reaction Ta(Cp)* + H* → Ta* + CpH* on N-terminated ε-TaN(10-11) | rev-vdW-DF2 (remark: this method puts whole depositions too far uphill) | ΔE_rxn (species adsorbed separately) 1.95 eV
SiO2(101) surface in the α-cristobalite phase with a silanol number of 4.9 OH/nm² (single silanols), etch step (*CH2)SiF3 + HF(g) + H2O(g) → *CH3 + H2O(g) + SiF4(g) (HF breaking the last Si-C back bond, with H2O as the proton's relay), 1.63 nm² cell | transition-state theory on rev-vdW-DF2//r2SCAN+rVV10 (remark: r2SCAN+rVV10 missed its lab check on barriers) | log₁₀ of the surface reaction rate constant k (s⁻¹) from the adsorbed state at 25 °C -16.9 | log₁₀ of the surface reaction rate constant k (s⁻¹) from the adsorbed state at 250 °C -4.3 | log₁₀ of the surface reaction rate constant k (s⁻¹) from the adsorbed state at 600 °C 2.5
non-crystalline Si2N2O with functional groups at areal densities of 1.7 nm⁻² (NH2), 3.4 nm⁻² (OH) and 3.4 nm⁻² (NH), etch step (*NH)(*O)SiF2 + HCl(g) → (*O)SiClF2···*NH2 (HCl adding across the Si-N back bond; once the site has reacted with 1 HF), at the Si that starts bonded to F at 1.58, F at 1.60, O at 1.62 and N at 1.68 Å, 1.18 nm² cell | r2SCAN+rVV10 (remark: a proton is already shared or passed in the adsorbed state; one patch of a glass that a learned potential made; one site of one small amorphous model; other bonds change too; the saddle covers only a later part of the step; the surface is metastable, as it has a lower form) | zero-point vibrational energy (ZPVE) correction to the barrier height from the adsorbed state 0.04 eV
bare Pt(111), ordered monolayer of the amine C10H6F17N (R-NH2 → RNH2*, R = 1H,1H,2H,2H-perfluorodecyl), 3.75 molecules per nm², 1 per cell | rev-vdW-DF2 (remark: not checked against measurements) | energy of reaction per attached molecule starting from the unfunctionalised substrate and the gas (negative if downhill) -1.73 eV | grafting energy per unit area from the vapour onto the ungrafted surface (negative = favourable) -6.5 eV/nm² | Φ_bare 5.97 eV
a-InGaO (In:Ga = 1:2), In atom (bonded to 5 O; 3.08 Å from the defect) at an O vacancy holding two H (charge 0; as two H on metals; the missing O was bonded to 2 In and 1 Ga; nearest metals Ga at 1.9 Å, Ga at 2.7 Å, In at 2.9 Å, Ga at 3.2 Å and In at 3.3 Å) | r²SCAN (remark: not checked against measurements; a learned potential made the glass; with the core hole its sign may differ) | initial-state In 1s core-level binding energy shift relative to the In average in the defect-free film 0.01 eV | initial-state ΔBE(In 1s) vs. the same atom without the defect 0.19 eV
one In adatom on the H-saturated 4H-SiC(0001) surface, a single H on each topmost Si atom | rev-vdW-DF2 (remark: the same calculation in r2SCAN+rVV10 missed its lab check on metal adatoms) | Eb of the adatom relative to the free atom (negative = bound) -0.413 eV
the reaction Hf(NH3)CpCl* → Hf(NH3)(Cp)* + Cl* on Hf/N-terminated HfN(100) | r2SCAN+rVV10//rev-vdW-DF2 (remark: the same calculation in rev-vdW-DF2 missed its lab check) | energy barrier for the surface reaction from the adsorbed initial state 0.48 eV
interface model of orthorhombic Hf0.5Zr0.5O2(100) on a-SiO2, Hf atom (bonded to 6 O at 2.08 to 2.19 Å; 2.2 Å from the defect's centre; 3.5 Å into the orthorhombic Hf0.5Zr0.5O2 from the interface) at an O vacancy (charge +1; spin moment 1 μB; 4.5 Å into the orthorhombic Hf0.5Zr0.5O2 from the interface) in a stack | PBEsol ΔSCF on HSE06 geometries (remark: atoms' shifts narrowly missed their lab check; one small model of the interface; the alloy is an ordered stand-in; the mean of any spin-split line; includes a move of the unpaired electrons, which photoemission may not show; the frozen core made Hf's shifts 21% too large in test molecules) | Hf 4f CLS referenced to the mean line inside the orthorhombic Hf0.5Zr0.5O2 without the defect 0.07 eV
zinc-blende GaP (F-43m), P on Ga's site, charge -1, spin 1/2, about C3v symmetry, nucleus: P with 1 P at 2.29 Å and 3 Ga at 2.35 to 2.36 Å, 2.29 Å from the atom with the most spin, mean of 3 alike | HSE06 (remark: the isotropic part lacks core polarization) | ³¹P A-tensor principal component of least magnitude 171 MHz | middle principal phosphorus-31 HFC value by magnitude 172 MHz | ³¹P A-tensor principal component of greatest magnitude 290 MHz
bare (10-10) facet of GaN, band of the antisymmetric Ga-N stretch of N bonded to three Ga and Hf (mixed with the symmetric Hf-N stretch of N bonded to three Ga and Hf; the highest in wavenumber of 3 such; one mode per cell) at the reacting site after the step HfCl4 → HfCl3* + Cl*, 1.0 nm² cell | PBEsol (remark: the product may have lower forms) | harmonic vibrational frequency 689 cm^-1
a-GaZnO (Ga:Zn = 5:1), O atom (bonded to 3 Ga at 1.87 to 1.93 Å), defect-free, quenched sample 3 | r2SCAN with semicore states (remark: such values missed their lab check; a learned potential made the glass) | ¹⁷O NMR quadrupolar coupling parameter C_Q 5.61 MHz
β-Si3N4 (P63/m), B on Si's site next to C on N's site, on the N site with 3 Si neighbours at a mean 1.73 Å, net spin 0 μB at charge +2 and 1 μB at charge +1 | HISS (remark: such values missed their lab check) | relaxation energy in charge state +2, from the equilibrium geometry of charge state +1 1.16 eV | dimensionless Huang–Rhys coupling constant S for the defect relaxing in charge state +2 from its charge +1 geometry 30 | ħΩ (charge +2, +2/+1 configuration coordinate) 33 meV | relaxation energy in charge state +1, from the equilibrium geometry of charge state +2 2.22 eV | dimensionless Huang–Rhys coupling constant S for the defect relaxing in charge state +1 from its charge +2 geometry 37 | ħΩ (charge +1, +2/+1 configuration coordinate) 57 meV
Cl diffusion into the Si/Ti-terminated Ti5Si3(0001) surface, 2.1 Cl atoms/nm², from its most stable site up to 2.15 Å deep to that 2.15 to 4.3 Å deep | r2SCAN+rVV10 on rescaled rev-vdW-DF2 geometries (remark: not checked against measurements; the slab may have a lower magnetic state; run without spin, though it may be magnetic) | Ea (overall, without ZPE) 3.21 eV
breaking of the Si-O bond in a cluster model of SiO2, Si(OSiH3)3-OSiH3, by H3PO4 with H3O⁺ participation in the aqueous phase, 3 further explicit waters, etchant at 1 mol/L, its parts already together, associative path | PBE0-D3(BJ)/SMD//B3LYP-D4 (remark: this method missed its lab check) | ΔG of the reactant complex vs. separated reactants (25 °C) 34.9 kJ/mol | ΔG‡(TS1) relative to separated reactants (Si–O formation + 2 H transfers, 25 °C) 74.9 kJ/mol | Gibbs free energy of the intermediate (adduct) relative to the separated reactants at 25 °C 70.1 kJ/mol | Gibbs energy at 25 °C of the second transition state, where the silicon–oxygen bond breaks, referenced to infinitely separated reactants 83.1 kJ/mol | relative free energy of the product complex (PC) at 25 °C, with the sum of the isolated reactants set to zero 30.3 kJ/mol
thermal ALD of Cu on Cu(111) from Cu(hfac)(cod), then O3, then H2, doses: 10 Pa for 2 s then 100 Pa for 10 s then 100 Pa for 10 s, with 5 s purges, cod: 1,5-cyclooctadiene, hfac: hexafluoroacetylacetonate | a mean-field microkinetic model on rev-vdW-DF2 (worse than guessing on published processes) (remark: this model missed its lab check; the precursor already loosens a ligand as it lands; the model has no sink for the precursor's carbon, so any that stays limits growth; saturation is unsure, as dense layers rebuild the surface; self-limited growth) | net Cu deposition per ALD cycle at 400 °C 3.4 atoms/nm²
cubic zinc sulfide, hydrogen interstitial, charge +1, atom: Zn with 3 S at 2.25 Å, 2.1 Å from the defect | HSE06 ΔSCF on r2SCAN geometries (remark: such values missed their lab check, which had only other elements) | change in zinc 2p binding energy from its perfect-crystal value 1.15 eV
the transition state of the gas-phase protolysis B(CH3)3 + PH3 → CH3B(CH3)PH2 + CH4, singlet path | ωB97X-D3(BJ) | H-C distance (forming bond) 1.45 angstrom | H–C Mayer bond order (forming bond) 0.32
substitutional B on the Si site with added H near the Si3N4/Si(001) interface, 9.3 Å into the Si from interface 1 | HSE06 (remark: one site in one model; not checked against measurements) | energy gained on binding H from an interstitial site 8.5 Å deep in the Si (positive if bound), with EF at the Si valence-band maximum 0.92 eV | energy required to move the bound H to an interstitial site 8.5 Å into the Si when the Fermi level lies at mid-gap of Si 0.92 eV | H binding energy referenced to an interstitial site 8.5 Å inside the Si (Fermi energy at the CBM of Si, positive if favorable) 0.38 eV
alpha-germanium, lithium-vacancy pair (Li_i–V_Ge), net spin 1 μB at charge -2 and 0 μB at charge -3 | HISS (remark: from an extrapolated curve; such barriers missed their lab check, and real ones can be far lower) | classical electron trapping barrier from configuration-coordinate potential energy curves, defect charge -2 before capture 0.01 eV | Marcus barrier height for electron trapping at the defect with charge -2 0.01 eV | classical hole trapping barrier from configuration-coordinate potential energy curves, defect charge -3 before capture 0.36 eV | activation barrier for capture of a hole at charge -3, Marcus model 0.18 eV
borosilicate glass with a 4:15 molar ratio of boron to silicon (model composition Si30B8O72), one CO2 molecule, at one cell's bottleneck, in a ring of 6 Si, 2 B and 8 O atoms, centred 1.98 Å from the nearest atom of the undisturbed glass, closest contact C to O 2.32 Å, at the transition state | r2SCAN+rVV10 (remark: the glass is a bond-switching model) | highest harmonic frequency of the guest (host atoms fixed) 2410 cm^-1 | 2nd highest harmonic eigenfrequency of the guest with the glass immobilised 1350 cm^-1 | rigid-host harmonic frequency ω of guest mode 3 (in descending order of frequency) 640 cm^-1 | guest harm. vib. freq. (4th highest, glass fixed) 590 cm^-1 | guest harm. vib. freq. (5th highest, glass fixed) 260 cm^-1 | guest harm. vib. freq. (6th highest, glass fixed) 230 cm^-1
stibnite Sb2S3 (Pnma), Bi on S's site, on the 4c site with 3 Sb neighbours at a mean 2.75 Å | HSE06 | d_min(Bi–S), q = +7 2.49 angstrom | off-centre displacement of the Bi atom at charge +7 0.60 angstrom | d_min(Bi–S), q = +5 2.53 angstrom | off-centre displacement of the Bi atom at charge +5 1.67 angstrom | d_min(Bi–S), q = +3 2.56 angstrom | off-centre displacement of the Bi atom at charge +3 1.75 angstrom
amorphous In-Ga-Zn oxide (In:Ga:Zn = 5:1:6), In atom (bonded to 5 O; 3.55 Å from the defect) at interstitial H (charge -1; as H on metal; nearest metals In at 1.8 Å, In at 1.9 Å, In at 2.8 Å, Ga at 3.1 Å and In at 3.5 Å) | r²SCAN (remark: not checked against measurements; a learned potential made the glass; usually not the lowest form at this charge; includes a lasting rearrangement of the glass; without the cell's charged background, about 0.2 eV higher per unit of positive charge; with the core hole its sign may differ) | initial-state In 1s core-level binding energy shift relative to the In average in the defect-free film -0.59 eV | initial-state ΔBE(In 1s) vs. the same atom without the defect -0.48 eV
dissociation of adsorbed RhH(PF3)4 into adsorbed Rh(PF3)4 and H on PF3-precovered Rh(111) (1.9 PF3 per nm²), 1.57 nm² cell | RPBE//rev-vdW-DF2 (remark: the reactant is unbound in this method, so this means little) | energy barrier for the surface reaction from the adsorbed initial state 0.16 eV
aqueous hydrolysis of the Si–O bond in the Ti silicate model cluster Si(OH)3-OTi(OH)3 with the assistance of H3PO4, 3 further explicit waters, etchant at 1 mol/L, associative path | r2SCAN-D4/SMD//B3LYP-D4 (remark: this method missed its lab check; includes the metal's uptake of water; the metal may hold too few waters; forms with a further bridge, which can be much lower, were left out) | ΔG of the reactant complex vs. separated reactants (25 °C) -30.8 kJ/mol | ΔG‡(TS1) relative to separated reactants (Si–O formation + 2 H transfers, 25 °C) 36.7 kJ/mol | Gibbs free energy of the intermediate (adduct) relative to the separated reactants at 25 °C 34.0 kJ/mol | Gibbs energy at 25 °C of the second transition state, where the silicon–oxygen bond breaks, referenced to infinitely separated reactants 53.0 kJ/mol | relative free energy of the product complex (PC) at 25 °C, with the sum of the isolated reactants set to zero -3.0 kJ/mol
HfF4(100) facet, reaction Hf* + 4 F* + 2 CH3CN(g) → Hf vacancy + HfF4(CH3CN)2(g) at a top Hf atom (originally bonded to 6 F), 1.52 nm² cell | HSE06-D3(BJ)//r2SCAN+rVV10 (remark: not checked against measurements) | ΔE_overall per atom removed 1.97 eV
pristine Ir(111) slab, band of the rock of CH3 bonded to Al (mixed with the Al-C stretch of CH3 bonded to Al; 2 modes per cell) at the reacting site before the step Cl* + AlMe2* → AlMe2Cl (earlier: AlMe2Cl monomer dissociates at its bond to Cl), 1.0 nm² cell | rev-vdW-DF2 (remark: not checked against measurements) | IR intensity per cell with the field normal to the surface 9.2 km/mol
anion-doped polar o-ZrO2 with 3.12% of the anion sites occupied by N and 1.56% of the O sites vacant as charge compensation, (111) film at +2% biaxial strain, Zr32O61N2 cell, lowest unconstrained path found for polarization reversal in 32 formula units | PBEsol (remark: not checked against measurements; its saddle is one of uniform reversal) | polarisation switching barrier 17.9 meV per formula unit
beta-Ga2O3 (C2/m), In on Ga's site next to interstitial Li, charge +1, on the Ga site with 6 O at 1.94 to 2.07 Å | r²SCAN | Bader charge of one Ga atom 3.8 Å from the defect center 1.89 e | Bader charge of one O atom 4.0 Å from the defect center -1.30 e | Bader charge of one O atom 4.5 Å from the defect center -1.31 e
wurtzite ZnO(10-10) hydroxylated to 3.0 terminal and 3.0 bridging OH plus 3.0 adsorbed H2O per nm², surface O atom (bonded to Zn, and to Si of the adsorbate; accepting 2 H bonds from O; 0.1 Å above the adsorbate-free surface's top heavy atom) beside the adsorbed product of the step O-H* + SiH2Cl2 → O-SiH2Cl* + HCl, coverage 0.75 per nm² | PBEsol ΔSCF on r2SCAN+rVV10 geometries (remark: its lab check passed, but had no case like this; the product may have lower forms) | EB(O 1s) (adsorbate-free surface E_vac = 0, calibrated to one experimental line) 535.77 eV | O 1s CLS relative to the substrate component 0.73 eV
amorphous indium gallium zinc oxide with an atomic ratio of In:Ga:Zn = 1:3:6, Zn atom (bonded to 5 O; 3.13 Å from the defect) at interstitial H (charge -1; as H on metal; nearest metals In at 1.8 Å, Zn at 1.9 Å, Zn at 2.5 Å, Zn at 3.0 Å and Zn at 3.0 Å) | LAK on r2SCAN geometries (remark: such values missed their lab check; a learned potential made the glass; usually not the lowest form at this charge) | nuclear quadrupole coupling constant C_Q of ⁶⁷Zn 37.0 MHz
the gas-phase ligand exchange SiCl(CH2CH3)2(CH3) + Zn(C2H5)2 → SiCl(CH2CH3)3 + Zn(C2H5)(CH3) | ωB97X-D3(BJ) | new Si–C bond length in the first product 1.87 angstrom | Mayer bond order of the first product's new silicon–carbon bond 1.10 | q_Hirshfeld(Si) in product 1 0.37 e | length of the new zinc–carbon bond in the second reaction product 1.94 angstrom | Mayer bond order of the new Zn-C bond in the second product 1.01 | Hirshfeld charge of the zinc atom in the second product 0.48 e
monoclinic zirconia (P2_1/c), gallium-chlorine pair (Ga_Zr–Cl_O), charge -1, spin 1/2, on the O site with 3 Zr at a mean 2.09 Å, about C1 symmetry, nucleus: Zr with 7 O at 2.05 to 2.30 Å, 5.64 Å from the atom with the most spin | DD-PBE0 on HSE06 geometries (remark: this charge is never the stable one) | atomic spin population (Voronoi partitioning) 0.007 electrons